Q: What does LAK give for orthorhombic AgBa2 in Amm2, orthorhombic?
A: The electronic density of states near the Fermi level (within about 0.2 eV) is 0.865 states/eV per atom and the Fermi-surface average of vF is 3.592 10⁵ m/s.